Computed values

formula & space group & method & electronic permittivity by r2SCAN \\
\hline
Ag2 Hg1 S3 Se1 Sn1 & Cm & DFT (r2SCAN) & 9.66 \\